* CaPt<sub>2</sub>BiSb in P2<sub>1</sub>/m: r²SCAN average nearest-neighbor distance around Ca (CN = 17) 3.604 angstrom